Calculated properties

Calculations on a surface Hf atom (bonded to 6 O, and to N of the adsorbate; 1.5 Å below the adsorbate-free surface's top heavy atom) beside the adsorbed product of the step O-H* + O-Zr(C5H5)(NMe2)2* → (O)2Zr(C5H5)(NMe2)* + HNMe2 (earlier: ZrCp(NMe2)3 binds at O-H and loses NMe2 as HNMe2) on hydroxylated m-HfO2(-111) slab with 2.3 singly coordinated and 2.3 bridge-bonded OH groups per nm² of surface (surface coverage 0.76 nm⁻²) with r2SCAN on r2SCAN+rVV10 geometries (remark: the product may have lower forms) yield a ground-state Bader charge of Hf of 2.63 e and a net Bader charge of the core-ionized hafnium atom, core-hole charge included of 2.75 e. Calculations on an ordered monolayer of the carboxylic acid C12H25NO2 (R-COOH → RCOO* + ½ H2, R = 11-aminoundecyl) on clean iridium (111) surface (molecules packed at 3.93 per nm², 1 to a cell) with BEEF-vdW on rev-vdW-DF2 geometries (remark: this kind of calculation missed its lab check; such changes were mostly too negative) yield a work function difference (coated minus uncoated) of -2.66 eV. With HSE06 on r2SCAN geometries, we obtain for Sb-doped Zn2SnO4 (P4122), 25% Sb_Sn, 3.1×10²¹ cm⁻³ (neutral dopants on a regular lattice, r2SCAN cell of the dopant-free crystal, SOC off) (remark: not checked against measurements) a zone-folding-corrected Fermi velocity ratio vF(doped)/vF(undoped band) of 0.98, an unfolded-band spectral weight at kF of 81 %, an antimony admixture in the band at the Fermi energy of 22 % and a pre-doping band weight on the replaced atom at EF of 6.1 %. Calculations on a pair made of Sr substituting for La and a vacant O site (Sr_La–Va_O) in hexagonal La2O3 (space group P-3m1, trigonal) (charge 0, spin 1/2, on the O site with 6 La at a mean 2.73 Å, about Cs symmetry, nucleus: La with 6 O at 2.30 to 2.71 Å, 4.12 Å from the atom with the most spin, mean of 2 alike) with DD-PBE0 on HSE06 geometries yield a net unpaired spin inside the atomic Voronoi polyhedron of 0.118 electrons. With DFT-r2SCAN, we obtain for polar orthorhombic (Pca21) HfO2 with Mg on 6.25% of the cation sites and Mo on 6.25% of the cation sites (stress-free, one quasi-random Hf28Mg2Mo2O64 cell, single domain, axis 1 the long one and 3 along the polarization as counted from fluorite) (remark: not checked against measurements) an elastic stiffness constant C11 of 304 GPa, an elastic stiffness constant C22 of 381 GPa, an elastic stiffness constant C33 of 381 GPa, an elastic stiffness constant C23 of 119 GPa, an elastic stiffness constant C13 of 79 GPa and an elastic stiffness constant C12 of 112 GPa. With r2SCAN+rVV10, we obtain for the reaction Si-O + HF → Si-F + H-O of one molecule with one Si-O bond in amorphous Na2Si2O5 (at one 1.57 Å bond picked for a low transition state, with the attacked Si bonded to 4 O, and the leaving O to 1 Si and 3 Na at angles of 94°, 99° and 127° to the bond) (remark: a learned potential made the glass; other bonds change too) a ZPE correction to the energy of the unreacted molecule next to the bond (relative to the free gas and bare glass) of 0.06 eV. Calculations on a lone tantalum (Ta) atom on free-standing pristine monolayer 1H-MoS2, lattice stretched 2% in both in-plane directions with r2SCAN+rVV10 (remark: this method missed its lab check) yield an energy of the transition state for crossing the sheet, with the free atom as zero of -2.97 eV and an energy change on moving one Ta atom from the bulk to the transition state for crossing the sheet of 5.34 eV. With LAK + Landauer transport, we obtain for the Si-doped Σ5 (001) twist grain boundary of fcc Al (on Al sites, solute coverage 2.51 atoms/nm²) (remark: the same calculation in r2SCAN missed its lab check on pure metals' clean boundaries; the solute changed the boundary's structure; may not be converged) a ΔγGB (specific resistance change from the clean GB) of 0.013 fΩ m², an AR of 0.316 fΩ m², a 1 − T̄ (T̄ = mean electron transmission probability) of 31.2 % and a Landauer G/A of 0.9889 ×10¹⁵ S/m². With RPBE//rev-vdW-DF2, we obtain for the reaction TiCpCl3* → TiCpCl2* + Cl* on Al-terminated γ-TiAl(110) precovered with 3.7 CH3CH(CH2)CH3 per nm² (supercell area of 1.37 nm²) (remark: the barrier may be too high, as the path starts above the reactants' lowest state; the surface itself rearranges; the layer rearranges into a higher form than its reference, and a lower one may exist; may include a further rebuilding of the surface; it binds differently on the clean surface; the clean surface's value is doubtful) a change in transition-state energy from the clean surface, with both energies relative to the gas of 2.16 eV. Calculations on a pair made of a vacant Te site and a H interstitial defect (Va_Te–H_i) in CdTe (lowest formation energy configuration for each q) with DFT-r2SCAN (remark: the pair may not be bound; not checked against measurements) yield a relaxation volume in charge state +3 with the Fermi level at the valence band maximum of 61.0 Å³, a relaxation volume of the defect with charge +3, electron chemical potential at the CBM of 99.3 Å³, a (dE_f/dε_∥)_min over orientations, (001) biaxial strain, tension positive, q = +3, EF = E_VBM of -106 meV/%, a maximum dE_f/dε over defect orientations for biaxial tensile strain in the (001) plane, q = +3, EF at the VBM of -89 meV/%, a strain derivative of the defect formation energy for uniaxial stress along [110] (tensile strain positive), charge state +3, EF at the VBM, minimum over defect orientations of -55 meV/% and a strain coefficient of the formation energy (tension positive) for uniaxial loading along [110] with free lateral relaxation, most positive over orientations, charge +3, Fermi level at EV of -39 meV/%. With ωB97M-V/SMD//B3LYP-D4, we obtain for H3PO4 + Ge(GeH3)3(OGeH3) → P(O)(OH)2(OGe(GeH3)3) + GeH3(OH) in water (solutes in molecular (undissociated) form, 1 M in pure water, implicit solvation only) (remark: checked against only a few measurements) a Gibbs free energy change for the reaction at 25 °C of -22.3 kJ/mol and an electronic reaction energy of -27.6 kJ/mol. Calculations on a pair made of a C-on-Si antisite and Mg substituting for Si (C_Si–Mg_Si) in 4H-SiC (space group P6_3mc, hexagonal) (4H polytype, charge 0, spin 1, on the hexagonal site of Si and the quasi-cubic site of Si, about C1 symmetry, nucleus: Si with 4 C at 1.85 to 1.88 Å, 1.85 Å from the atom with the most spin) with PBEsol on HSE06 geometries (remark: the ground state is unsure) yield a net unpaired spin inside the atomic Voronoi polyhedron of 0.022 electrons. With PBEsol on r2SCAN+rVV10 geometries, we obtain for Y/Mo co-substituted rutile TiO2 (2 Y and 1 Mo per 16 f.u., each replacing one Ti) (energetically most favorable arrangement found, stress-free (P1), referred to the ideal rutile cell with a ≤ b) (remark: not checked against measurements; the rutile cell is partly reconstructed; the rutile cell can't hold a distortion that may lower it) a mean Ti Born charge Z* parallel to a of 5.88 e, an average Born dynamical charge of Ti along b of 5.92 e, an avg. Ti Born effective charge (BEC, cc component) of 6.94 e, a mean Y Born charge Z* parallel to a of 4.07 e, an average Born dynamical charge of Y along b of 4.12 e and an avg. Y Born effective charge (BEC, cc component) of 5.19 e. With PBEsol at r2SCAN's lattice, we obtain for a pair made of C substituting for As and Te substituting for As (C_As–Te_As) in GaAs (charge 0, Cs symmetry, local vibrational mode: the highest of 3, mainly a stretch of Ga-C) an ω_harm (64-site cell, 1 k-point) of 570 cm⁻¹. Calculations on In on Ga's site next to Mn on Ga's site in wurtzite GaN (space group P63mc) (charge +2, spin 1, about C1 symmetry, nucleus: Mn with 4 N at 1.78 to 1.82 Å, part of the defect and with the most spin) with DFT-HSE06 (remark: not checked against measurements) yield a nuclear quadrupole coupling constant of ⁵⁵Mn of -9.89 MHz and a quadrupole asymmetry parameter of 0.34. Calculations on Na substituting for In (Na_In) in InAlP2 (space group P-4m2, tetragonal) with G₀W₀@r2SCAN + r2SCAN relaxation energies (remark: not converged with the cell's size; not checked against measurements) yield a (-/2-) double acceptor level above the valence band of 1.02 eV. With DFT-HSE06, we obtain for B on C's site next to Si on C's site in C (space group Fd-3m) (charge 0, spin 1/2, about C3v symmetry, nucleus: C with 4 C at 1.53 to 1.55 Å, 4.2 Å from the atom with the most spin, mean of 3 alike) a smallest-magnitude principal component of the carbon-13 HFC tensor of 3.11 MHz, an intermediate-magnitude principal value of the ¹³C hyperfine tensor of 3.20 MHz, a ¹³C hyperfine principal value Azz (largest in magnitude) of 9.93 MHz and a core contribution to A_iso(¹³C) of -2.19 MHz. Calculations on the transition state of the gas-phase oxidative addition IrCp + CH4 → IrH(CH3)Cp (elementary reaction 2 of 2 in the spin-singlet route) with ωB97X-D3(BJ) yield a r(C–H) of the scissile bond of 1.22 Å, a C-H Mayer bond order (bond broken by the reaction) of 0.68, a distance between the Ir and C atoms that become bonded in the reaction of 2.11 Å, a Mayer bond order for the iridium–carbon bond established in the course of the reaction of 0.56, a distance between the Ir and H atoms that become bonded in the reaction of 1.77 Å and a Mayer bond order for the iridium–hydrogen bond established in the course of the reaction of 0.35. Calculations on the WCl5 + bare rutile SnO2(110) system (undissociated, 0.78 molecules/nm²) with RPBE-D3//r2SCAN+rVV10 (remark: not checked against measurements; the gap nearly closes, so it's sensitive to the cell and method; depends on the slab's thickness; at best metastable, as a reacted form is lower in r2SCAN+rVV10) yield an adsorption energy, defined as E(adsorbate/surface) − E(surface) − E(free adsorbate) of -2.14 eV. Calculations on an O atom (bonded to 1 Ga and 2 Zn at 1.80 to 1.97 Å) in amorphous Ga-Zn oxide (Ga:Zn = 1:2) (defect-free, quenched sample 7) with HSE06 on r2SCAN geometries (remark: such values missed their lab check; a learned potential made the glass) yield a ¹⁷O quadrupolar coupling constant C_Q of 4.27 MHz. With DFT-r2SCAN, we obtain for an In atom (bonded to 5 O; 3.91 Å from the defect) at interstitial H (charge -1; as H on metal; nearest metals Zn at 1.7 Å, Zn at 1.7 Å, In at 3.2 Å, In at 3.2 Å and Zn at 3.5 Å) in In-Ga-Zn oxide (amorphous, 2:1:2 metal atomic ratio) (remark: such values missed their lab check, which had only other elements; a learned potential made the glass; usually not the lowest form at this charge) a ¹¹⁵In C_Q of 108 MHz and a η (EFG) of 0.56. Calculations on gaseous SiCl3(OtBu) (name: (tert-butoxy)trichlorosilane) with G0W0@ωB97X-D3(BJ)//ωB97X-D3(BJ) yield an IE of occupied level 13, numbered from the top with degenerate levels merged of 16.1 eV, an IE of occupied level 14, numbered from the top with degenerate levels merged of 16.5 eV, an IE of occupied level 15, numbered from the top with degenerate levels merged of 17.5 eV and an IE of occupied level 16, numbered from the top with degenerate levels merged of 19.9 eV. With DFT-r2SCAN, we obtain for an O atom (bonded to 2 In and 2 Zn; 1.94 Å from the defect) at interstitial H (charge +1; as a hydroxyl; nearest metals Zn at 2.5 Å, Zn at 2.5 Å, Zn at 2.5 Å, In at 2.7 Å and In at 2.8 Å) in amorphous In-Zn-O with In:Zn = 1:1 (remark: not checked against measurements; a learned potential made the glass; includes a lasting rearrangement of the glass; without the cell's charged background, about 0.2 eV higher per unit of positive charge; with the core hole its sign may differ) a ΔEB(O 1s, initial state) with respect to the pristine-film O average of 0.29 eV and an O 1s binding energy shift without final-state effects, relative to the same atom in the absence of the defect of 0.28 eV. Calculations on a pair made of Ca substituting for Ga and a H interstitial defect (Ca_Ga–H_i) in beta-Ga2O3 (space group C2/m, monoclinic) (charge state 0, at the Ga site coordinated by 6 O at 1.94–2.07 Å) with DFT-r2SCAN (remark: such values missed their lab check) yield an O 1s binding energy shift relative to defect-free bulk in the initial-state approximation (single atom 0.9 Å from the defect centre) of 1.13 eV, an O 1s binding energy shift relative to defect-free bulk in the initial-state approximation (single atom 2.5 Å from the defect centre) of -0.55 eV, an O 1s binding energy shift relative to defect-free bulk in the initial-state approximation (single atom 2.6 Å from the defect centre) of -0.29 eV, an O 1s binding energy shift relative to defect-free bulk in the initial-state approximation (single atom 2.8 Å from the defect centre) of 0.02 eV, an O 1s binding energy shift relative to defect-free bulk in the initial-state approximation (single atom 3.0 Å from the defect centre) of -0.81 eV and an initial-state ΔEB(O 1s), defective minus perfect crystal, for a single atom 3.1 Å from the defect centre (lower signed value of 2 site types there) of -0.86 eV. Calculations on SiCl2F2* → SiClF2* + Cl* on the Ni/Si-terminated NiSi(010) surface (lattice parameters b < a < c) with harmonic transition-state theory on rev-vdW-DF2 (remark: this method missed its lab check on barriers) yield a base-10 logarithm of the forward reaction rate constant in s⁻¹ at 200 °C of 7.8, a base-10 logarithm of the forward reaction rate constant in s⁻¹ at 300 °C of 8.5, a base-10 logarithm of the forward reaction rate constant in s⁻¹ at 400 °C of 9.1, a log10 kb (s⁻¹ per site, unit coverages) at 300 °C of -0.6 and a log10 of the reactive uptake coefficient per gas-surface collision at T = 300 °C of -5.1. With HSE06 on r2SCAN geometries, we obtain for an O atom (bonded to 3 In and 1 Zn; 2.69 Å from the defect) at an O vacancy (charge 0; the missing O was bonded to 3 In; nearest metals In at 1.7 Å, In at 2.0 Å, In at 2.3 Å, Ga at 3.0 Å and Ga at 3.5 Å) in In-Ga-Zn oxide (amorphous, 3:2:1 metal atomic ratio) (remark: such values missed their lab check; a learned potential made the glass) a ¹⁷O quadrupolar coupling constant C_Q of 3.57 MHz. Calculations on an O vacancy near the interface of orthorhombic Hf0.5Zr0.5O2(100) on amorphous SiO2 (1.8 Å into the orthorhombic Hf0.5Zr0.5O2 from interface 1, total charge +2, reaction: H in the O vacancy + H on a nearby anion → the vacancy + H2) with HISS + transition-state theory with a kT/h prefactor (remark: one path at one site in one model; may include a change elsewhere in the stack; the reactants have a lower arrangement; not checked against measurements) yield a decadic logarithm of the forward rate constant in 1/s, corrected for zero-point energy, at 125 °C of 9.2 and a decadic logarithm of the forward rate constant in 1/s, corrected for zero-point energy, at 400 °C of 11.0. With PBEsol on HSE06 geometries, we obtain for a pair made of F substituting for O and N substituting for O (F_O–N_O) in anatase TiO2 (space group I4_1/amd, tetragonal) (charge +1, spin 1/2, about Cs symmetry, nucleus: N with 3 Ti at 2.00 to 2.05 Å, part of the defect and with the most spin) (remark: this charge is never the stable one) an isotropic part of the nitrogen-14 hyperfine tensor of 14.5 MHz, a ¹⁴N dipolar HFCC A_dip (A∥ = A_iso + 2A_dip) of 31.8 MHz, a CQ(¹⁴N) of 5.38 MHz and a net unpaired spin inside the atomic Voronoi polyhedron of 0.745 electrons. With DFT-r2SCAN, we obtain for an O atom (bonded to 2 Ga and 1 Zn; 2.85 Å from the defect) at interstitial H (charge +1; as a hydroxyl; nearest metals Ga at 2.5 Å, In at 2.6 Å, In at 2.7 Å, Ga at 2.9 Å and Zn at 3.0 Å) in In-Ga-Zn oxide (amorphous, 1:1:2 metal atomic ratio) (remark: not checked against measurements; a learned potential made the glass; without the cell's charged background, about 0.2 eV higher per unit of positive charge; with the core hole its sign may differ) a ΔEB(O 1s, initial state) with respect to the pristine-film O average of 0.28 eV and an O 1s binding energy shift without final-state effects, relative to the same atom in the absence of the defect of 0.07 eV. Calculations on an O atom (bonded to 2 Ga and 1 Zn at 1.83 to 2.06 Å) in amorphous Ga-Zn oxide (Ga:Zn = 5:1) (defect-free, quenched sample 6) with HSE06 on r2SCAN geometries (remark: such values missed their lab check; a learned potential made the glass) yield a ¹⁷O quadrupolar coupling constant C_Q of -3.87 MHz. Calculations on the etch step (*O)SiF(CH3)2 + HF(g) + H2O(g) → *OH + H2O(g) + SiF2(CH3)2(g) (HF breaking the last Si-O back bond, with H2O as the proton's relay) on hydroxylated α-cristobalite SiO2(101) (4.9 OH/nm², single silanols) (cell area 1.63 nm²) with RPBE//r2SCAN+rVV10 (remark: not checked against measurements) yield a co-adsorption energy of the two reactant molecules (negative if bound) of -0.74 eV, a ΔE_rxn with reactants and products at infinite separation of -0.36 eV, an E(adsorbed products) − E(separated reactants) of -0.70 eV and an E(both gaseous products desorbed) − E(both adsorbed) of 0.34 eV. Calculations on Rh substituting for Ti (Rh_Ti) in RuTi (space group Pm-3m, cubic) with PBEsol on r2SCAN geometries (remark: not checked against measurements) yield a solution energy of Rh relative to bulk Rh and bulk Ti of 2.50 eV.